Relaxed structures from a DFT study of interstitial Ni at the threading edge (a-type) dislocation in GaN (P63mc)

They can include metastable forms and reference structures, such as a clean host or a free molecule. Learned potentials proposed many of the starting structures, and made any amorphous part.

The defect in the dipole's cell (Ga340N340Ni), relaxed in r2SCAN with forces of up to 0.14 eV/Å left:
681
Lattice="27.1054 0 -0.0001 1.511 27.6512 -0.0001 0 0 10.3674" pbc="T T T"
Ga 19.521 1.549 0.003
Ga 16.191 1.609 0.003
Ga 22.859 1.601 0.003
Ga 12.821 1.77 0.002
Ga 26.247 1.757 0.002
Ga 2.556 1.941 0.002
Ga 9.426 1.951 0.002
Ga 5.995 2.127 -0.001
Ga 17.884 4.292 0
Ga 21.161 4.281 0
Ga 4.12 4.737 0.002
Ga 7.867 4.754 0.003
Ga 17.976 9.814 -0.001
Ga 14.912 9.943 0
Ga 24.162 9.858 -0.001
Ga 27.193 10.044 0
Ga 11.896 10.126 0.001
Ga 13.498 12.889 0
Ga 10.525 13.117 0
Ga 4.453 13.259 -0.001
Ga 7.514 13.28 0
Ga 12.072 15.856 0.002
Ga 2.903 15.966 0.002
Ga 5.972 16.05 0.002
Ga 9.044 16.009 0.003
Ga 13.667 18.599 0.004
Ga 1.302 18.678 0.003
Ga 10.608 18.744 0.005
Ga 4.391 18.793 0.004
Ga 7.506 18.814 0.004
Ga 18.482 21.087 0.036
Ga 23.57 21.119 0.034
Ga 15.426 21.3 0.009
Ga 26.644 21.349 0.008
Ga 2.709 21.497 0.004
Ga 9.101 21.547 0.004
Ga 12.281 21.455 0.004
Ga 5.906 21.563 0.003
Ga 17.493 23.899 0.015
Ga 24.582 23.923 0.015
Ga 14.119 24.092 0.005
Ga 27.974 24.118 0.005
Ga 10.796 24.238 0.003
Ga 4.208 24.254 0.003
Ga 7.506 24.294 0.003
Ga 19.345 26.484 0.007
Ga 22.722 26.487 0.007
Ga 15.934 26.662 0.006
Ga 26.148 26.669 0.006
Ga 12.547 26.847 0.004
Ga 2.45 26.853 0.004
Ga 5.837 27.003 0.002
Ga 9.173 27.001 0.002
Ga 21.035 23.702 0.053
N 17.978 9.821 1.944
N 21.077 9.787 1.943
N 24.168 9.864 1.943
N 14.907 9.954 1.947
N 11.878 10.141 1.946
N 27.21 10.054 1.942
N 3.035 10.373 1.924
N 8.943 10.414 1.925
N 5.988 10.646 1.901
N 19.526 12.571 1.931
N 22.572 12.593 1.931
N 16.502 12.707 1.94
N 25.582 12.779 1.937
N 13.507 12.911 1.944
N 1.438 13.063 1.936
N 10.532 13.131 1.939
N 4.439 13.289 1.93
N 7.527 13.31 1.931
N 21.036 15.31 1.904
N 18.043 15.437 1.926
N 24.025 15.481 1.925
N 15.075 15.68 1.942
N 26.981 15.779 1.938
N 12.082 15.876 1.944
N 2.891 15.986 1.94
N 9.056 16.028 1.942
N 5.971 16.065 1.941
N 19.571 18.126 1.899
N 22.487 18.145 1.897
N 16.673 18.436 1.935
N 25.383 18.496 1.932
N 13.669 18.619 1.946
N 1.3 18.695 1.944
N 4.391 18.802 1.947
N 7.51 18.822 1.948
N 10.614 18.757 1.948
N 19.522 1.528 1.968
N 16.194 1.586 1.969
N 22.857 1.574 1.968
N 12.819 1.746 1.967
N 26.25 1.729 1.967
N 2.56 1.915 1.969
N 9.422 1.928 1.97
N 5.995 2.092 1.976
N 17.883 4.278 1.962
N 21.164 4.265 1.961
N 24.47 4.337 1.962
N 14.589 4.37 1.963
N 0.728 4.497 1.965
N 11.245 4.534 1.966
N 4.167 4.709 1.973
N 7.819 4.726 1.974
N 19.525 7.013 1.954
N 22.732 7.034 1.953
N 16.325 7.075 1.955
N 25.952 7.146 1.954
N 13.123 7.211 1.957
N 2.091 7.36 1.953
N 9.894 7.41 1.954
N 5.212 7.794 1.952
N 6.78 7.804 1.953
N 18.515 21.154 1.962
N 23.537 21.178 1.96
N 15.444 21.305 1.961
N 26.626 21.349 1.959
N 2.704 21.491 1.956
N 9.105 21.544 1.956
N 12.288 21.454 1.957
N 5.906 21.558 1.956
N 21.032 23.642 2.009
N 17.497 23.886 1.971
N 24.575 23.903 1.97
N 14.121 24.069 1.965
N 27.972 24.09 1.965
N 4.207 24.233 1.963
N 10.799 24.219 1.964
N 7.507 24.277 1.963
N 19.349 26.456 1.977
N 22.717 26.456 1.977
N 15.937 26.637 1.97
N 26.145 26.638 1.97
N 2.447 26.821 1.967
N 12.55 26.82 1.968
N 5.833 26.976 1.969
N 9.178 26.975 1.969
Ga 22.151 19.977 2.45
Ga 19.904 19.959 2.451
Ga 17.85 0.671 2.596
Ga 21.194 0.67 2.596
Ga 14.471 0.827 2.597
Ga 24.587 0.826 2.597
Ga 0.89 1.007 2.597
Ga 11.084 1.008 2.597
Ga 4.308 1.178 2.594
Ga 7.68 1.179 2.594
Ga 16.219 3.437 2.594
Ga 19.521 3.379 2.594
Ga 22.83 3.423 2.594
Ga 12.883 3.589 2.594
Ga 26.184 3.568 2.594
Ga 2.482 3.755 2.598
Ga 9.5 3.772 2.598
Ga 5.995 3.971 2.599
Ga 17.91 6.124 2.593
Ga 21.134 6.109 2.592
Ga 14.689 6.217 2.593
Ga 24.371 6.179 2.592
Ga 0.526 6.334 2.591
Ga 11.451 6.377 2.592
Ga 3.817 6.532 2.593
Ga 8.176 6.553 2.595
Ga 16.404 8.918 2.594
Ga 19.52 8.853 2.593
Ga 22.648 8.874 2.593
Ga 25.754 8.984 2.594
Ga 13.325 9.055 2.596
Ga 1.698 9.186 2.597
Ga 10.292 9.243 2.597
Ga 4.611 9.55 2.59
Ga 7.378 9.566 2.59
Ga 21.057 11.618 2.588
Ga 17.981 11.655 2.59
Ga 24.129 11.698 2.59
Ga 14.946 11.798 2.593
Ga 27.15 11.897 2.591
Ga 11.945 11.992 2.593
Ga 3.008 12.193 2.592
Ga 8.973 12.235 2.593
Ga 5.988 12.402 2.592
Ga 19.514 14.391 2.581
Ga 22.572 14.412 2.58
Ga 16.498 14.542 2.589
Ga 25.582 14.611 2.587
Ga 13.519 14.759 2.592
Ga 1.442 14.893 2.591
Ga 10.526 14.963 2.593
Ga 4.449 15.093 2.595
Ga 7.507 15.114 2.595
Ga 21.036 17.108 2.557
Ga 18.054 17.259 2.575
Ga 24.016 17.302 2.574
Ga 15.115 17.524 2.591
Ga 26.951 17.613 2.59
Ga 12.103 17.712 2.594
Ga 2.872 17.808 2.594
Ga 5.956 17.886 2.595
Ga 9.047 17.851 2.595
Ga 16.924 20.249 2.613
Ga 25.138 20.302 2.611
Ga 13.821 20.449 2.596
Ga 1.153 20.516 2.596
Ga 4.323 20.628 2.594
Ga 7.503 20.649 2.594
Ga 10.674 20.587 2.594
Ga 19.137 22.907 2.597
Ga 22.929 22.927 2.597
Ga 15.739 23.119 2.592
Ga 26.341 23.158 2.593
Ga 2.576 23.317 2.592
Ga 12.419 23.283 2.592
Ga 5.869 23.389 2.593
Ga 9.139 23.377 2.593
Ga 21.032 25.546 2.606
Ga 17.594 25.719 2.599
Ga 24.479 25.733 2.599
Ga 14.198 25.901 2.597
Ga 27.894 25.918 2.597
Ga 4.172 26.07 2.594
Ga 7.506 26.119 2.593
Ga 10.832 26.059 2.594
N 17.914 6.126 4.546
N 21.128 6.113 4.546
N 14.713 6.215 4.546
N 24.346 6.182 4.545
N 0.445 6.324 4.541
N 11.536 6.363 4.543
N 3.56 6.49 4.522
N 8.439 6.509 4.523
N 19.517 8.845 4.537
N 16.406 8.906 4.538
N 22.642 8.866 4.536
N 13.343 9.039 4.538
N 25.739 8.971 4.535
N 1.66 9.166 4.531
N 10.334 9.219 4.534
N 4.539 9.535 4.502
N 7.453 9.551 4.503
N 17.97 11.635 4.53
N 21.056 11.601 4.528
N 24.138 11.678 4.528
N 14.939 11.781 4.535
N 27.157 11.881 4.531
N 11.941 11.972 4.536
N 3.005 12.188 4.523
N 8.978 12.229 4.525
N 5.99 12.366 4.512
N 19.5 14.357 4.513
N 22.587 14.379 4.513
N 16.491 14.528 4.527
N 25.592 14.599 4.525
N 13.512 14.741 4.536
N 1.449 14.884 4.53
N 10.519 14.951 4.534
N 4.456 15.077 4.528
N 7.5 15.097 4.529
N 21.038 17.02 4.472
N 18.076 17.25 4.504
N 23.997 17.295 4.502
N 15.135 17.512 4.536
N 26.933 17.606 4.533
N 12.109 17.702 4.54
N 2.866 17.801 4.537
N 9.045 17.842 4.539
N 5.952 17.88 4.538
N 20.24 19.867 4.503
N 21.816 19.88 4.503
N 28.201 20.518 4.55
N 4.305 20.632 4.548
N 10.69 20.587 4.549
N 7.501 20.653 4.547
N 17.847 0.692 4.564
N 21.197 0.693 4.564
N 14.472 0.849 4.56
N 24.585 0.852 4.56
N 0.887 1.034 4.56
N 11.085 1.031 4.561
N 4.313 1.21 4.564
N 7.675 1.209 4.564
N 19.52 3.393 4.556
N 22.828 3.441 4.555
N 16.22 3.451 4.555
N 12.892 3.602 4.556
N 26.175 3.586 4.555
N 2.468 3.769 4.562
N 9.514 3.782 4.563
N 5.996 4.03 4.575
N 17.099 20.244 4.555
N 24.968 20.299 4.553
N 13.88 20.447 4.552
N 19.199 22.938 4.564
N 22.869 22.959 4.563
N 15.771 23.131 4.559
N 26.309 23.174 4.558
N 2.564 23.334 4.555
N 12.43 23.296 4.556
N 5.865 23.404 4.554
N 9.141 23.389 4.554
N 21.032 25.575 4.579
N 17.601 25.735 4.567
N 24.472 25.753 4.566
N 14.203 25.921 4.561
N 27.888 25.944 4.56
N 4.173 26.097 4.559
N 7.505 26.139 4.558
N 10.83 26.082 4.56
Ga 4.884 7.712 5.087
Ga 7.111 7.727 5.088
Ga 16.19 1.61 5.186
Ga 19.521 1.55 5.186
Ga 22.859 1.602 5.186
Ga 12.821 1.769 5.186
Ga 26.247 1.756 5.186
Ga 2.555 1.939 5.186
Ga 9.427 1.949 5.186
Ga 5.995 2.126 5.183
Ga 17.883 4.292 5.183
Ga 21.162 4.281 5.183
Ga 14.595 4.385 5.182
Ga 24.463 4.355 5.182
Ga 0.708 4.511 5.179
Ga 11.265 4.545 5.179
Ga 4.12 4.737 5.186
Ga 7.867 4.753 5.186
Ga 19.523 7.017 5.182
Ga 22.718 7.039 5.181
Ga 16.336 7.077 5.182
Ga 25.908 7.149 5.179
Ga 13.169 7.209 5.18
Ga 1.944 7.352 5.18
Ga 10.044 7.399 5.181
Ga 17.975 9.812 5.183
Ga 21.074 9.78 5.182
Ga 14.912 9.944 5.184
Ga 24.163 9.856 5.183
Ga 27.193 10.046 5.183
Ga 11.896 10.127 5.185
Ga 3.012 10.372 5.179
Ga 8.969 10.411 5.18
Ga 5.99 10.571 5.168
Ga 19.519 12.553 5.18
Ga 22.579 12.575 5.18
Ga 16.497 12.696 5.181
Ga 25.588 12.769 5.18
Ga 13.5 12.893 5.183
Ga 1.445 13.054 5.182
Ga 10.526 13.119 5.184
Ga 4.452 13.261 5.183
Ga 7.514 13.281 5.184
Ga 21.038 15.269 5.175
Ga 18.051 15.429 5.176
Ga 24.02 15.474 5.175
Ga 15.074 15.66 5.183
Ga 26.985 15.764 5.182
Ga 12.076 15.859 5.186
Ga 2.899 15.969 5.186
Ga 9.045 16.01 5.187
Ga 5.97 16.051 5.186
Ga 19.647 18.101 5.155
Ga 22.415 18.121 5.156
Ga 16.723 18.408 5.189
Ga 25.337 18.47 5.188
Ga 13.69 18.601 5.189
Ga 1.28 18.68 5.188
Ga 10.617 18.744 5.189
Ga 4.383 18.793 5.188
Ga 7.506 18.814 5.188
Ga 18.833 21.102 5.17
Ga 23.226 21.126 5.168
Ga 15.549 21.287 5.184
Ga 26.525 21.335 5.183
Ga 12.322 21.45 5.186
Ga 2.67 21.491 5.186
Ga 9.111 21.544 5.187
Ga 5.897 21.56 5.186
Ga 21.032 23.688 5.189
Ga 17.518 23.889 5.195
Ga 24.554 23.909 5.195
Ga 14.133 24.079 5.188
Ga 27.959 24.105 5.188
Ga 4.203 24.249 5.186
Ga 10.802 24.232 5.186
Ga 7.506 24.29 5.186
Ga 19.344 26.487 5.191
Ga 22.721 26.49 5.191
Ga 15.938 26.66 5.19
Ga 26.143 26.666 5.19
Ga 2.446 26.848 5.188
Ga 12.55 26.842 5.188
Ga 5.836 27 5.186
Ga 9.174 26.998 5.186
N 17.883 4.277 7.146
N 21.164 4.264 7.145
N 24.47 4.336 7.146
N 14.59 4.37 7.147
N 0.728 4.496 7.148
N 11.245 4.534 7.15
N 19.524 7.012 7.137
N 22.732 7.034 7.137
N 16.325 7.074 7.139
N 25.952 7.146 7.138
N 13.123 7.21 7.14
N 2.091 7.359 7.136
N 9.894 7.41 7.138
N 5.211 7.794 7.135
N 6.78 7.804 7.136
N 17.978 9.819 7.128
N 21.077 9.785 7.126
N 24.169 9.863 7.127
N 14.907 9.953 7.131
N 11.878 10.141 7.13
N 27.21 10.053 7.126
N 3.035 10.373 7.108
N 8.943 10.414 7.109
N 5.988 10.646 7.085
N 19.525 12.568 7.116
N 22.573 12.589 7.115
N 16.501 12.705 7.122
N 25.583 12.776 7.119
N 13.507 12.911 7.128
N 1.438 13.063 7.12
N 10.532 13.131 7.123
N 4.439 13.289 7.114
N 7.527 13.31 7.114
N 21.036 15.301 7.097
N 18.041 15.431 7.108
N 24.028 15.475 7.106
N 15.076 15.68 7.125
N 26.981 15.779 7.121
N 12.082 15.876 7.128
N 2.891 15.987 7.123
N 9.056 16.028 7.126
N 5.971 16.066 7.125
N 19.566 18.101 7.064
N 22.493 18.119 7.063
N 16.677 18.434 7.123
N 25.379 18.493 7.121
N 13.67 18.619 7.13
N 1.298 18.694 7.127
N 4.39 18.802 7.13
N 7.51 18.821 7.131
N 10.615 18.757 7.131
N 18.562 21.143 7.085
N 23.49 21.166 7.084
N 15.454 21.307 7.126
N 26.616 21.35 7.125
N 2.7 21.491 7.135
N 9.106 21.544 7.138
N 12.292 21.454 7.135
N 5.905 21.558 7.137
N 14.122 24.068 7.149
N 27.97 24.088 7.148
N 4.206 24.232 7.146
N 10.8 24.219 7.147
N 7.507 24.277 7.146
N 19.522 1.526 7.152
N 16.195 1.584 7.153
N 22.856 1.572 7.152
N 12.82 1.745 7.152
N 26.249 1.728 7.151
N 2.56 1.915 7.153
N 9.422 1.928 7.153
N 5.995 2.092 7.159
N 4.167 4.708 7.157
N 7.819 4.726 7.158
N 21.031 23.622 7.168
N 17.502 23.876 7.163
N 24.57 23.893 7.162
N 19.351 26.451 7.163
N 22.715 26.452 7.162
N 15.939 26.634 7.155
N 26.143 26.636 7.154
N 2.447 26.82 7.15
N 12.55 26.82 7.151
N 5.833 26.976 7.152
N 9.178 26.975 7.152
Ga 21.036 17.104 7.74
Ga 19.891 19.92 7.68
Ga 22.165 19.938 7.678
Ga 17.852 0.666 7.779
Ga 21.192 0.666 7.779
Ga 14.473 0.825 7.779
Ga 24.585 0.824 7.779
Ga 0.889 1.006 7.78
Ga 11.084 1.008 7.78
Ga 4.308 1.178 7.777
Ga 7.68 1.179 7.777
Ga 16.22 3.436 7.777
Ga 19.521 3.378 7.778
Ga 22.829 3.422 7.777
Ga 12.884 3.588 7.778
Ga 26.183 3.567 7.778
Ga 2.481 3.755 7.782
Ga 9.5 3.771 7.782
Ga 5.995 3.971 7.782
Ga 17.91 6.123 7.777
Ga 21.134 6.109 7.776
Ga 14.689 6.216 7.776
Ga 24.371 6.178 7.776
Ga 0.526 6.334 7.775
Ga 11.451 6.376 7.776
Ga 3.817 6.532 7.776
Ga 8.176 6.553 7.778
Ga 16.404 8.918 7.778
Ga 19.52 8.853 7.776
Ga 22.648 8.873 7.776
Ga 25.754 8.983 7.778
Ga 13.325 9.055 7.779
Ga 1.699 9.186 7.78
Ga 10.292 9.243 7.781
Ga 4.611 9.55 7.774
Ga 7.378 9.566 7.774
Ga 21.057 11.616 7.772
Ga 17.98 11.653 7.775
Ga 24.13 11.696 7.774
Ga 14.945 11.797 7.776
Ga 27.151 11.896 7.774
Ga 11.945 11.992 7.776
Ga 3.008 12.193 7.775
Ga 8.972 12.235 7.776
Ga 5.988 12.402 7.776
Ga 19.51 14.387 7.767
Ga 22.576 14.408 7.766
Ga 16.496 14.539 7.771
Ga 25.585 14.608 7.77
Ga 13.519 14.759 7.775
Ga 1.442 14.894 7.774
Ga 10.526 14.963 7.777
Ga 4.449 15.093 7.778
Ga 7.507 15.114 7.779
Ga 18.053 17.251 7.765
Ga 24.017 17.294 7.765
Ga 15.115 17.525 7.775
Ga 26.951 17.614 7.774
Ga 12.103 17.713 7.777
Ga 2.872 17.808 7.778
Ga 5.956 17.886 7.778
Ga 9.048 17.851 7.778
Ga 16.941 20.261 7.754
Ga 25.121 20.314 7.754
Ga 1.147 20.518 7.769
Ga 13.826 20.452 7.768
Ga 4.322 20.628 7.774
Ga 7.503 20.65 7.775
Ga 10.675 20.587 7.774
Ga 19.148 22.88 7.77
Ga 22.918 22.901 7.769
Ga 15.742 23.117 7.772
Ga 26.338 23.156 7.772
Ga 2.575 23.316 7.774
Ga 12.419 23.282 7.774
Ga 5.869 23.389 7.775
Ga 9.139 23.376 7.775
Ga 21.032 25.524 7.775
Ga 17.596 25.711 7.777
Ga 24.476 25.725 7.777
Ga 14.199 25.9 7.777
Ga 27.893 25.917 7.778
Ga 4.172 26.07 7.777
Ga 7.506 26.119 7.776
Ga 10.832 26.059 7.777
N 17.848 0.686 9.747
N 21.195 0.688 9.747
N 14.474 0.848 9.743
N 24.584 0.852 9.743
N 0.888 1.037 9.743
N 11.085 1.034 9.744
N 4.313 1.212 9.748
N 7.675 1.211 9.748
N 16.221 3.45 9.739
N 19.52 3.391 9.739
N 22.827 3.439 9.738
N 12.892 3.602 9.739
N 26.174 3.586 9.738
N 2.468 3.77 9.746
N 9.514 3.783 9.746
N 17.915 6.126 9.73
N 21.128 6.113 9.73
N 14.714 6.215 9.729
N 24.346 6.182 9.728
N 0.444 6.325 9.725
N 11.536 6.362 9.726
N 3.56 6.49 9.706
N 8.439 6.509 9.707
N 19.518 8.846 9.721
N 16.407 8.907 9.722
N 22.641 8.867 9.72
N 13.343 9.038 9.721
N 25.738 8.971 9.719
N 1.661 9.165 9.715
N 10.333 9.218 9.717
N 4.539 9.534 9.686
N 7.453 9.55 9.687
N 17.972 11.639 9.714
N 21.056 11.605 9.712
N 24.136 11.681 9.713
N 14.937 11.778 9.718
N 27.159 11.877 9.715
N 11.94 11.97 9.72
N 3.007 12.185 9.706
N 8.978 12.227 9.708
N 5.99 12.364 9.696
N 19.502 14.37 9.699
N 22.585 14.391 9.698
N 16.484 14.521 9.711
N 25.599 14.592 9.708
N 13.504 14.734 9.719
N 1.456 14.878 9.713
N 10.516 14.948 9.717
N 4.459 15.074 9.712
N 7.5 15.095 9.713
N 21.037 17.074 9.664
N 18.047 17.24 9.695
N 24.025 17.284 9.694
N 15.103 17.499 9.718
N 26.964 17.593 9.715
N 12.094 17.697 9.723
N 2.88 17.796 9.72
N 9.04 17.84 9.722
N 5.956 17.877 9.721
N 19.716 19.887 9.659
N 22.343 19.908 9.658
N 16.878 20.245 9.71
N 25.184 20.303 9.709
N 13.805 20.446 9.727
N 1.167 20.517 9.725
N 4.326 20.631 9.728
N 10.667 20.586 9.729
N 7.501 20.652 9.729
N 15.75 23.135 9.746
N 26.332 23.179 9.744
N 2.574 23.338 9.739
N 12.42 23.299 9.74
N 5.868 23.406 9.737
N 9.138 23.391 9.737
N 17.603 25.729 9.747
N 24.471 25.749 9.746
N 14.199 25.928 9.743
N 27.892 25.951 9.742
N 4.175 26.101 9.743
N 7.505 26.142 9.741
N 10.828 26.086 9.743
N 5.995 4.031 9.758
Ni 21.022 21.152 9.847
N 19.205 22.863 9.751
N 22.867 22.892 9.75
N 21.033 25.555 9.758
Ga 4.885 7.711 10.271
Ga 7.111 7.726 10.272
Ga 21.038 15.3 10.349
Ga 22.452 18.141 10.35
Ga 14.596 4.384 10.365
Ga 24.463 4.355 10.365
Ga 0.708 4.511 10.363
Ga 11.265 4.545 10.363
Ga 19.523 7.018 10.366
Ga 22.718 7.04 10.365
Ga 16.337 7.077 10.365
Ga 25.907 7.149 10.363
Ga 13.169 7.208 10.364
Ga 1.944 7.352 10.364
Ga 10.044 7.398 10.364
Ga 21.074 9.783 10.366
Ga 3.013 10.37 10.363
Ga 8.969 10.41 10.364
Ga 5.99 10.57 10.352
Ga 19.521 12.562 10.363
Ga 22.577 12.584 10.363
Ga 16.494 12.693 10.366
Ga 25.59 12.765 10.365
Ga 1.447 13.05 10.365
Ga 18.04 15.426 10.361
Ga 24.031 15.472 10.36
Ga 15.065 15.653 10.366
Ga 26.994 15.757 10.365
Ga 19.609 18.12 10.352
Ga 16.679 18.401 10.363
Ga 25.379 18.464 10.362
